indium niobium oxide (InNb3O9) (Pc)
functional: r²SCAN+rVV10
ΔH_f: -2.67 eV atom⁻¹

Pr3GeN (Pm-3m)
functional: r²SCAN+rVV10
ΔH_f: -0.99 eV atom⁻¹